First-principles data

crystal & space group & functional & result \\
\hline
Mg$_{2}$CuIn$_{2}$ & Ibam, #72 & r2SCAN meta-GGA & states at the Fermi level 0.39 per eV per atom \\
Ca$_{2}$RuPdSn$_{4}$ & Amm2, #38 & r2SCAN meta-GGA & resistivity times mean free path along worst axis 28.3 ×10⁻¹⁶ Ω m² \\